1. CuZnGaSe3 (space group Cm), Cd substituting for Zn, 1 in 6: DFT (PBEsol) substitution energy 0.31 eV
2. α-MgAgSb, Te replacing Sb, 1 in 8: HSE06 hybrid DFT substitution energy 0.09 eV
3. Ag5Cu2 (space group I4/mmm), Mg substituting for Ag (site 3 of 3), 1 in 25: optPBE-vdW (remark: doubtful: it includes the strain energy of another functional's geometry) substitution energy -0.66 eV
4. MgGeP₂ (space group I4̄2d), As replacing P, 1 in 16: DFT (PBEsol) substitution energy 0.16 eV
5. PdCuZn2 (space group P4/mmm), Pt substituting for Pd, 1 in 8: DFT (PBEsol) substitution energy -0.11 eV
6. SrZnC₂N₄ (space group P2₁/m), Ge replacing C (site 1 of 2), 1 in 8: HSE06 hybrid DFT substitution energy 3.40 eV
7. CuIn (space group P6₃/mmc), Ge replacing In, 1 in 12: HSE06 hybrid DFT (remark: doubtful: a reported test of magnetic order or of stability may not show what is said of it) substitution energy 0.36 eV
8. hexagonal Mn₃Sn, Li replacing Sn, 1 in 6: SevenNet-0 (machine-learned potential) substitution energy 0.92 eV